[WC] Ca4Po3Te in Pm-3m (remark: doubtful: it includes the strain energy of another functional's geometry): E_mix (ref. CaPo and CaTe, both Fm-3m) = 4.565 meV/atom